Formula & Symmetry & System & Theory & Remark & Result & experimental value \\
\hline
fcc Hf & - & - & RPBE & - & density of states within about 0.4 eV of the Fermi energy 1.476 states/eV per atom & - \\
cubic Pt & Fm-3m & - & PBEsol & doubtful: the average over energy may be far from the value at the Fermi level itself, and can even change the other way & density of states within about 0.4 eV of the Fermi energy 1.486 states/eV per atom & - \\
cubic PdAsS & P213 & - & LDA & - & density of states within about 0.4 eV of the Fermi energy 0.448 states/eV per atom & - \\
bcc Na & - & initial structure: BCC & WC & - & density of states within about 0.4 eV of the Fermi energy 0.456 states/eV per atom & - \\
Y2SeS & P4/mmm & - & SCAN & - & density of states within about 0.4 eV of the Fermi energy 0.422 states/eV per atom & - \\
Pt6ZnSn & Fm-3m & - & LDA & - & density of states within about 0.4 eV of the Fermi energy 0.591 states/eV per atom & - \\
cubic K & Im-3m & - & PBEsol & - & density of states within about 0.4 eV of the Fermi energy 0.764 states/eV per atom; GH 1.26 GPa; Hill Young's modulus EH 3.40 GPa; C11 4.14 GPa; C12 3.49 GPa; C44 2.84 GPa & shear modulus = 1.3 GPa (bcc), Young's modulus = 3.53 GPa (bcc, 90 K), C11 = 3.71 GPa (bcc, single crystal, 295 K, adiabatic), C12 = 3.18 GPa (single crystal, 298 K), C44 = 1.9 GPa (300 K) \\
CsCl-type RuSi & - & - & PBEsol & - & density of states within about 0.4 eV of the Fermi energy 0.150 states/eV per atom; GH 119.6 GPa; Hill Young's modulus EH 313.8 GPa; C11 543.4 GPa; C12 144.5 GPa; C44 83.85 GPa & - \\
Zr2NbB6 & R-3m & - & PBEsol & - & density of states within about 0.4 eV of the Fermi energy 0.196 states/eV per atom; GH 234.9 GPa; Hill Young's modulus EH 544.9 GPa; maximum zone-centre vibrational frequency of the computational cell 794.0 1/cm; enthalpy of mixing ΔH_mix from the P6/mmm end members ZrB2 and NbB2 -2.343 meV atom⁻¹; ν_VRH 0.160 & - \\
tetragonal TiNbH4 (titanium niobium hydride) & P4/mmm & - & LDA & - & density of states within about 0.4 eV of the Fermi energy 0.383 states/eV per atom & - \\
hexagonal TaNbN2 (tantalum niobium nitride) & P-6m2 & 2/2 superlattice & PBEsol & - & density of states within about 0.4 eV of the Fermi energy 0.099 states/eV per atom & - \\
hexagonal WC & P-6m2 & - & PBE & - & density of states within about 0.4 eV of the Fermi energy 0.148 states/eV per atom; intraband plasma frequency ωp (isotropic average) 3.279 eV; Drude ħω_p (ab-plane component) 3.295 eV; c-axis Drude plasma frequency 3.247 eV; ⟨ρλ⟩ (orientational average) 25.30 10⁻¹⁶ Ω m²; basal-plane resistivity scaling figure of merit (ρ0λ) 24.14 10⁻¹⁶ Ω m² & - \\
cubic Zr3InN4 (zirconium indium nitride) & Pm-3m & - & PBE & doubtful & density of states within about 0.4 eV of the Fermi energy 0.303 states/eV per atom & - \\
cubic Li3Ca intermetallic & Pm-3m & - & PBE & - & density of states within about 0.4 eV of the Fermi energy 0.752 states/eV per atom & - \\
hexagonal NaMg5 intermetallic & P-62m & - & PBEsol & - & density of states within about 0.4 eV of the Fermi energy 0.418 states/eV per atom; maximum zone-centre vibrational frequency of the computational cell 239.1 1/cm & - \\
WC-type NbN & P-6m2 & - & rSCAN & - & density of states within about 0.4 eV of the Fermi energy 0.107 states/eV per atom & - \\
Ni3OsAl4 & Im-3m & - & vdW-DF-C09 & - & density of states within about 0.4 eV of the Fermi energy 0.412 states/eV per atom; enthalpy of mixing ΔH_mix from the Pm-3m end members OsAl and NiAl -12.91 meV atom⁻¹ & - \\
alpha-Al & - & - & PBEsol & - & density of states within about 0.4 eV of the Fermi energy 0.418 states/eV per atom; maximum zone-centre vibrational frequency of the computational cell 324.7 1/cm & - \\
pyrite-type AuSb2 & - & at a pressure of 2 GPa & PBE & - & density of states within about 0.4 eV of the Fermi energy 0.417 states/eV per atom & - \\
cubic NiRuAl2 intermetallic & Fm-3m & - & WC & - & density of states within about 0.4 eV of the Fermi energy 0.365 states/eV per atom; enthalpy of mixing ΔH_mix from the Pm-3m end members RuAl and NiAl -30.54 meV atom⁻¹ & - \\
cubic Rh & Fm-3m & - & rSCAN & - & density of states within about 0.4 eV of the Fermi energy 1.306 states/eV per atom & - \\
rock-salt HfC & - & - & PBEsol & - & density of states within about 0.4 eV of the Fermi energy 0.145 states/eV per atom; GH 192.7 GPa; Hill Young's modulus EH 462.0 GPa; C11 550.5 GPa; C12 108.2 GPa; C44 175.8 GPa & shear modulus = 193 GPa (B1 NaCl), Young's modulus = 424 GPa (rock salt), C11 = 500 GPa (B1 NaCl, 298 K), C12 = 114 GPa (B1 NaCl, 298 K), C44 = 180 GPa (B1 NaCl, 298 K) \\
cubic Hf3ZrC4 (hafnium zirconium carbide) & Pm-3m & - & PBEsol & - & density of states within about 0.4 eV of the Fermi energy 0.148 states/eV per atom; GH 187.2 GPa; Hill Young's modulus EH 449.6 GPa; maximum zone-centre vibrational frequency of the computational cell 575.9 1/cm; enthalpy of mixing ΔH_mix from the Fm-3m end members ZrC and HfC 3.406 meV atom⁻¹; ν_VRH 0.201 & - \\
fcc Cu & - & - & rSCAN & - & density of states within about 0.4 eV of the Fermi energy 0.310 states/eV per atom & - \\